compound; case; method; remark; result
Gd-doped tetragonal (P42/nmc) ZrO2 with Gd on 12.5% of cation sites and compensating vacancies on 3.12% of O sites; on a (111) polar-phase template at +2% epitaxial strain, in its own energetically favored orientation, one Zr28Gd4O62 quasirandom configuration; r2SCAN+rVV10; the tetragonal cell is distorted, and is tetragonal only on average; "average Z*_Born(Gd) 4.03 e; average Z*_Born(Zr) 5.34 e; average Z*_Born(O) -2.67 e"
Gd-doped tetragonal (P42/nmc) Hf0.5Zr0.5O2 with Gd on 6.25% of cation sites and compensating vacancies on 1.56% of O sites; on a (111) polar-phase template at +1% epitaxial strain, in its own energetically favored orientation, one Hf15Zr15Gd2O63 quasirandom configuration; r2SCAN+rVV10; the tetragonal cell is distorted, and is tetragonal only on average; "average Z*_Born(Gd) 4.03 e; average Z*_Born(Hf) 5.20 e; average Z*_Born(Zr) 5.38 e; average Z*_Born(O) -2.65 e"
HfO2 with the monoclinic P21/c structure and dual cation substitution by Gd (3.12%) and Ta (3.12%); zero pressure, one Hf30GdTaO64 SQS; r2SCAN+rVV10; -; "average Z*_Born(Gd) 3.98 e; average Z*_Born(Hf) 5.15 e; average Z*_Born(Ta) 6.17 e; average Z*_Born(O) -2.57 e"
dual cation-doped m-HfO2 (P21/c) with Gd on 6.25% and Ce on 3.12% of cation sites and charge-compensating vacancies on 1.56% of O sites; zero pressure, one Hf29Gd2CeO63 SQS; r2SCAN+rVV10; -; "average Z*_Born(Gd) 3.98 e; average Z*_Born(Hf) 5.13 e; average Z*_Born(Ce) 5.38 e; average Z*_Born(O) -2.57 e"
polar orthorhombic (Pca21) Hf0.25Zr0.75O2 with Gd on 12.5% of the cation sites and compensating vacancies on 3.12% of the O sites; stress-free, one quasi-random Zr21Hf7Gd4O62 cell; r2SCAN+rVV10; "the polar phase is strongly distorted; a more distorted form of the stress-free polar phase is lower"; "average Z*_Born(Gd) 4.05 e; average Z*_Born(Zr) 5.32 e; average Z*_Born(Hf) 5.17 e; average Z*_Born(O) -2.65 e"
Gd/Nb co-doped tetragonal HfO2 (P42/nmc) with 3.12% Gd and 3.12% Nb on the cation sites; zero pressure, one Hf30GdNbO64 SQS; r2SCAN+rVV10; -; "average Z*_Born(Gd) 4.05 e; average Z*_Born(Hf) 5.29 e; average Z*_Born(Nb) 5.95 e; average Z*_Born(O) -2.63 e"
P21/c monoclinic phase of HfO2 with Gd dopants at 6.25% of cation sites and charge-neutralizing O vacancies at 1.56% of sites; on a (111) polar-phase template at -1% epitaxial strain, in its own energetically favored orientation, one Hf30Gd2O63 quasirandom configuration; r2SCAN+rVV10; the monoclinic phase is strongly distorted; "average Z*_Born(Gd) 3.97 e; average Z*_Born(Hf) 5.15 e; average Z*_Born(O) -2.58 e"
Gd-doped tetragonal (P42/nmc) ZrO2 with Gd on 6.25% of cation sites and compensating vacancies on 1.56% of O sites; on a (111) polar-phase template at -2% epitaxial strain, in its own energetically favored orientation, one Zr30Gd2O63 quasirandom configuration; r2SCAN+rVV10; -; "average Z*_Born(Gd) 4.07 e; average Z*_Born(Zr) 5.41 e; average Z*_Born(O) -2.71 e"
Gd-substituted polar orthorhombic Hf0.5Zr0.5O2 with Gd on 12.5% of cation sites and 3.12% of the O sites vacant to compensate it; (001) film, equibiaxial strain +2%, one SQS realization, cell contents Hf14Zr14Gd4O62; r2SCAN+rVV10; -; "average Z*_Born(Gd) 4.00 e; average Z*_Born(Hf) 5.16 e; average Z*_Born(Zr) 5.27 e; average Z*_Born(O) -2.61 e"
dual cation-doped m-Hf0.5Zr0.5O2 (P21/c) with Gd on 12.5% and Ce on 6.25% of cation sites and charge-compensating vacancies on 3.12% of O sites; zero pressure, one Hf13Zr13Gd4Ce2O62 SQS; r2SCAN+rVV10; -; "average Z*_Born(Gd) 4.00 e; average Z*_Born(Hf) 5.15 e; average Z*_Born(Zr) 5.21 e; average Z*_Born(Ce) 5.27 e; average Z*_Born(O) -2.60 e"